{"compound": "AlN", "system": "(10-10)-oriented slab, about 8 Å thick, with In for the outermost Al", "method": "HSE06@PBE", "electron affinity (EA) [eV]": 4.0}
{"compound": "AlGa7Te4Se4", "system": "sheet", "method": "PBEsol", "remark": "doubtful", "electron affinity (EA) [eV]": 3.9}
{"compound": "gamma-GaSe", "system": "nanosheet, 1 layer", "method": "rev-vdW-DF2", "electron affinity (EA) [eV]": 4.0, "experiment": "GaSe (phase not stated): electron affinity = 3.35 eV"}
{"compound": "PbI2", "system": "Tl substituting for Pb in a sheet, 1 in 12", "method": "r²SCAN", "electron affinity (EA) [eV]": 5.8}
{"compound": "alpha-cristobalite SiO2", "space_group": "P41212", "system": "(100) face, 7.6 Å film", "method": "HSE06", "electron affinity (EA) [eV]": 2.0, "experiment": "SiO2 (amorphous): electron affinity = 0.9 eV (298 K)"}
{"compound": "beta-Si3N4", "space_group": "P63/m", "system": "(0001) surface, 5.8 Å film", "method": "PBE0@PBE", "electron affinity (EA) [eV]": 3.0, "experiment": "Si3N4 (amorphous): electron affinity = 2 eV"}
{"compound": "TlI", "space_group": "Cmcm", "system": "sheet, 3 layers", "method": "rev-vdW-DF2", "electron affinity (EA) [eV]": 3.1, "experiment": "TlI (Cmcm): electron affinity = 3 eV (p-type)"}
{"compound": "H2CdO2", "space_group": "P-3m1", "system": "nanosheet, 3 layers", "method": "r2SCAN+D3(BJ)", "electron affinity (EA) [eV]": 2.0}
{"compound": "AlNbO4", "space_group": "P21", "system": "(100) surface, 4.9 Å film", "method": "r²SCAN", "electron affinity (EA) [eV]": 4.4}
{"compound": "ZrSSe", "space_group": "P63mc", "system": "nanosheet, 1 layer", "method": "RPBE", "electron affinity (EA) [eV]": 5.6}
{"compound": "BiSbTe3", "space_group": "R3m", "system": "nanosheet, 2 layers", "method": "PBE+D3(BJ)", "remark": "doubtful", "electron affinity (EA) [eV]": 4.4}
{"compound": "ordered ZnS0.5Se0.5", "space_group": "P63mc", "system": "(10-10) face, 10.1 Å film", "method": "LDA", "electron affinity (EA) [eV]": 4.1}
{"compound": "LiGaSe2", "space_group": "R3m", "system": "(11-20) surface, 4.1 Å film", "method": "optB88-vdW", "electron affinity (EA) [eV]": 3.6}
{"compound": "tetragonal GeS2", "space_group": "I-42d", "system": "(110) face, 7.9 Å film", "method": "HSE06", "electron affinity (EA) [eV]": 4.4}
{"compound": "ordered InSe0.5S0.5", "space_group": "R3m", "system": "nanosheet, 1 layer", "method": "HSE06@PBE", "remark": "doubtful", "electron affinity (EA) [eV]": 4.1}
{"compound": "tetradymite-type Sb2SeTe2", "system": "nanosheet, 2 layers", "method": "LDA", "electron affinity (EA) [eV]": 4.4}
{"compound": "Ga2O3", "space_group": "R-3", "system": "(11-20) face, 7.6 Å film", "method": "RPBE", "electron affinity (EA) [eV]": 5.4, "experiment": "Ga2O3 (β): electron affinity = 4 eV (bulk)"}
{"compound": "half-Heusler TiNiSi", "system": "(110) face, 9.8 Å film", "method": "PBEsol", "electron affinity (EA) [eV]": 4.1}
{"compound": "CSi3", "space_group": "P3m1", "system": "(11-20) face, 8.4 Å film", "method": "PBE", "electron affinity (EA) [eV]": 4.5}
{"compound": "B3AlP2As2", "space_group": "Cm", "system": "(010) face, 3.4 Å film", "method": "PBEsol", "electron affinity (EA) [eV]": 4.2}
{"compound": "ordered GeTe0.25Se0.75", "system": "nanosheet", "method": "HSE06", "electron affinity (EA) [eV]": 3.1}
{"compound": "InSbSTe2", "space_group": "R3m", "system": "nanosheet, 2 layers", "method": "PBEsol+D3", "remark": "doubtful", "electron affinity (EA) [eV]": 4.9}
{"compound": "ordered InTe0.5Se0.5", "system": "nanosheet", "method": "r²SCAN", "remark": "doubtful", "electron affinity (EA) [eV]": 4.1}
{"compound": "ordered Ga0.2Al0.8P0.6As0.4", "space_group": "Imm2", "system": "(100) face, 5.9 Å film", "method": "revPBE", "electron affinity (EA) [eV]": 4.9}